Computed values

With r2SCAN-L, we obtain for Ga3Lu (I4/mmm, tetragonal) an electronic density of states near the Fermi level (within about 0.4 eV) of 0.460 states/eV per atom.
With HSEsol, we obtain for W2NbTa3C3 (P3m1, trigonal) (P3m1 configuration, 12% heteroatomic pairs) an electronic density of states near the Fermi level (within about 0.4 eV) of 0.279 states/eV per atom.
Calculations on ZnMn (P4/mmm, tetragonal) (spin spiral with a rotation angle of 120°) with PBEsol yield an electronic density of states near the Fermi level (within about 0.4 eV) of 0.944 states/eV per atom, a highest spin moment of any atom of 2.815 μB and an energy relative to the ferromagnetically initialized state of 109.1 meV per Mn atom. As measured, Mn0.50Zn0.50 (alloy, β1, CsCl type, Pm-3m) has an ordered moment of 3.4 μB (for Mn, canted, total Mn moment, neutron diffraction).
Calculations on manganese dihydride (MnH2) (I4/mmm, tetragonal) with LDA (remark: not the ground state) yield an electronic density of states near the Fermi level (within about 0.4 eV) of 0.852 states/eV per atom and a highest spin moment of any atom of 0.000 μB.
With SOGGA, we obtain for UAuSb2 (P4/nmm) (+3% biaxial strain in the (001) plane) an electronic density of states near the Fermi level (within about 0.4 eV) of 1.728 states/eV per atom and a highest spin moment of any atom of 2.193 μB.
With PBEsol, we obtain for MgAg2TeSe4 (Cmmm) an electronic density of states near the Fermi level (within about 0.4 eV) of 0.508 states/eV per atom and an energy measured from that of the Imma ordering with an unlike-pair fraction of 46% of 103.3 meV per atom.
With LDA, we obtain for ZnRu3Ta8 (P4/mmm, tetragonal) (at 12 GPa) an electronic density of states near the Fermi level (within about 0.4 eV) of 0.721 states/eV per atom.
With PBEsol, we obtain for ZnCr5V6 (Immm, orthorhombic) an electronic density of states near the Fermi level (within about 0.4 eV) of 0.923 states/eV per atom, a modulus of rigidity (Hill average) of 65.08 GPa, a polycrystalline Young's modulus (Hill) of 177.9 GPa, a Poisson's ratio (Hill) of 0.367, a v_L (polycrystal) of 6.558 km s⁻¹ and a transverse elastic wave velocity in the polycrystal of 3.006 km s⁻¹.
With r2SCAN+rVV10, we obtain for manganese monogermanide (MnGe) (P6/mmm, hexagonal) (NSP calculation) an electronic density of states near the Fermi level (within about 0.4 eV) of 1.405 states/eV per atom and an energy relative to the FM-initialized state of 661.3 meV per Mn atom.
Calculations on Sn2Ta2S7Se (P3m1, trigonal) with rVV10 yield an electronic density of states near the Fermi level (within about 0.4 eV) of 0.349 states/eV per atom.
With r2SCAN+rVV10, we obtain for ZrTi3SSe7 (Cm) an electronic density of states near the Fermi level (within about 0.4 eV) of 0.243 states/eV per atom.
With EV93, we obtain for SnHg5STeSe4 (Cm, monoclinic) an electronic density of states near the Fermi level (within about 0.4 eV) of 0.245 states/eV per atom.
Calculations on In8IrLa2 (P4/mmm, tetragonal) (+1% [110] uniaxial strain) with PBEsol yield an electronic density of states near the Fermi level (within about 0.4 eV) of 0.406 states/eV per atom, an E_strained − E_unstrained of 0.717 meV per atom and an applied uniaxial stress (σ > 0 for tension) of 0.895 GPa.
With OFR2, we obtain for Cu6ZnO8 (Fm-3m) (-1.5% uniaxial strain along [111], other dimensions held) an electronic density of states near the Fermi level (within about 0.4 eV) of 0.459 states/eV per atom.
Calculations on Al2W2O7 (C2/m) with optB88-vdW yield an electronic density of states near the Fermi level (within about 0.4 eV) of 0.266 states/eV per atom.
With HSE06, we obtain for AlCoRhMn (P4_2/mmc, tetragonal) an electronic density of states near the Fermi level (within about 0.4 eV) of 0.402 states/eV per atom, a spin polarisation near the Fermi level of -42.85 % and a highest spin moment of any atom of 3.935 μB.